Computed values

| Formula | Symmetry | Functional | Remark | top zone-centre optical mode [cm-1] |
|---|---|---|---|---|
| Mg4PtPd2Ag | R-3m | PET-OMat-S (machine-learned potential) | without LO-TO splitting | 274 |
| XeC2O4F2 | C2/m | r2SCAN+D3(BJ) | without LO-TO splitting | 2382 |